tetragonal CsAgO (I4/mmm), substitutional nickel impurity at the silver site, sublattice concentration 1/12 by HSE12 -> theoretical widest gap near the Fermi level 2.432 eV, theoretical gap between filled and empty levels 2.432 eV, net spin moment of the cell 1 μB, largest spin moment on one atom 1.006 μB
HfSSe, neutral vacancy on the hafnium sublattice (next to 2 S and 4 Se) in a sheet, supercell of 36 atoms by PBEsol -> theoretical widest gap near the Fermi level 0.743 eV, theoretical gap between filled and empty levels 0.743 eV